Computed values

Calculations on cubic AuZnGe (space group F-43m) with SevenNet-l3i5 (machine-learned potential) yield a formation energy of -0.06 eV per atom.